Computed values

crystal  space group  theory  hole mass (in the ab plane) [m_e]  hole mass (along c) [m_e]
CsKLi₂Te₂  P4mm  r2SCAN+rVV10  0.78  5.6